{"formula": "trigonal Mo₃ReS₅Se₃", "sg": "P3m1", "case": "-1.6% isotropic strain within the (0001) plane", "xc": "PBE+D3(BJ)", "theoretical E_g [eV]": 0.00}
{"formula": "rhombohedral ordered AlAs₀.₅Sb₀.₅", "sg": "R3m", "case": "-0.5% isotropic strain within the (0001) plane", "xc": "LDA", "theoretical E_g [eV]": 0.42}
{"formula": "monoclinic CoFeTiO₅", "sg": "Cm", "xc": "PBEsol", "theoretical E_g [eV]": 0.00}
{"formula": "hexagonal VSiC₂", "sg": "P6₃mc", "case": "under uniaxial strain of -2.25% in the [11̄00] direction", "xc": "vdW-DF-cx", "theoretical E_g [eV]": 0.00}
{"formula": "orthorhombic ordered Ga₀.₅Al₀.₅P₀.₅Sb₀.₅", "sg": "Pmm2", "xc": "r2SCAN", "theoretical E_g [eV]": 0.58}
{"formula": "monoclinic Bi₅Sb₃Se₁₂", "sg": "Pm", "case": "sheared by +3.6% between the [100] and [010] axes", "xc": "HSE06@PBE", "theoretical E_g [eV]": 1.40}
{"formula": "rhombohedral PbSrF₄", "sg": "R3̄m", "xc": "r2SCAN", "theoretical E_g [eV]": 4.93}
{"formula": "6H-SiC", "lab value": "band gap 2.9 eV (6H, 298 K)", "xc": "HSE06@PBE", "theoretical E_g [eV]": 2.97}